First-principles data

GeSiN2O (Cm), +3% isotropic strain within the (001) plane | GGA-PBE | mean in-plane stress, positive in tension 8.405 GPa
Sr2HfRuO6 (P4/mmm), ε_biax = -2.4% in the (100) plane, all other strains zero | GGA-PBE | mean in-plane stress, positive in tension -9.452 GPa